Computed values

With GGA-PBEsol, we obtain for Pd substituting for Hg in β-HgS [F-43m] (1 in 16) (remark: doubtful: the moment doesn't fit the electron count, so bands are partly filled on this k-mesh) a calculated energy gap between occupied and unoccupied states of 0.000 eV. With HISS, we obtain for a neutral F vacancy (site 2 of 3) in Sc2InF7 [Cmmm] (30-atom cell) a calculated energy gap between occupied and unoccupied states of 1.763 eV, a cell spin magnetic moment of 1 μB and a largest single-site spin moment (m_max) of 0.084 μB. With GGA-PBEsol, we obtain for Sb substituting for In in wolframite-type InVO4 [P2/c] (1 in 4) a calculated energy gap between occupied and unoccupied states of 0.433 eV. With revTPSS, we obtain for the neutral Te vacancy (site 5 of 6) in Mo3 S2 Te6 W1 [Cm] (24-atom cell) a calculated energy gap between occupied and unoccupied states of 0.000 eV. Calculations on the neutral Sr vacancy (11-fold site) in Si1 Sn2 Sr6 [P31m] (27-atom cell) with HSE yield a calculated energy gap between occupied and unoccupied states of 0.000 eV. Calculations on Zr-site vanadium in Pd1 Si1 Zr1 [Pnma] (1 in 8) with GGA-PBEsol (remark: doubtful: the moment doesn't fit the electron count, so bands are partly filled on this k-mesh) yield a calculated energy gap between occupied and unoccupied states of 0.000 eV. With r²SCAN, we obtain for neutral H at an interstitial site in As6 Ga5 In2 Sb1 [Cm] (42-atom cell) a calculated energy gap between occupied and unoccupied states of 0.000 eV. Calculations on Pb6 S8 Sb1 Sn1 [P1] (middle pair) with GGA-PBEsol yield a calculated energy gap between occupied and unoccupied states of 0.000 eV.